Computed values

- near-interface oxygen vacancy at SiO2/4H-SiC(11-20), 2.0 Å into the amorphous SiO2 from interface 1, at a site bonded to 2 Si: r²SCAN (remark: one site in one model; one charge is only metastable; the same calculation in HSE06 missed its lab check) thermodynamic charge-state transition energy (+2/+1) measured from the valence band top of 4H-SiC -0.42 eV, thermodynamic charge-state transition energy (+2/0) measured from the valence band top of 4H-SiC -0.37 eV, thermodynamic charge-state transition energy (+1/0) measured from the valence band top of 4H-SiC -0.32 eV